Calculated properties

TPSS run on Mg3Cd2BeZn2S8 in Cmm2, No. 35 (remark: doubtful: it includes the strain energy of another functional's geometry) finished: energy of mixing ΔE_mix (reference states: Mg3Cd2Zn3S8 and Mg3Cd2Be3S8, both in space group Cmm2) = -5.522 meV atom⁻¹
r²SCAN run on Mg3Cd2Be2ZnS8 in P2 finished: energy of mixing ΔE_mix (reference states: Mg3Cd2Zn3S8 and Mg3Cd2Be3S8, both in space group Cmm2) = -7.344 meV atom⁻¹